Computed values

compound  case  theory  remark  distance from the attacked Si to the leaving C [Å]  distance from the attacked Si to the molecule's Br [Å]  distance from the molecule's Br to the transferred H [Å]  distance from the leaving C to the transferred H [Å]
amorphous organosilica (SiCOH) with a quarter of its siloxane linkages replaced by Si-CH$_2$-Si (represented by Si$_{32}$C$_{16}$O$_{48}$H$_{32}$)  reaction Si-C + HBr → Si-Br + H-C of one molecule with one Si-C bond, transition-state structure for one Si–C bond (initially 1.87 Å) chosen for its low-lying TS, where the attacked Si has 2 O and 2 C neighbors and the leaving C has 2 H and 2 Si, at 108°, 108° and 120° to the bond  r²SCAN+rVV10  the glass is a bond-switching model  2.57  3.32  2.41  1.14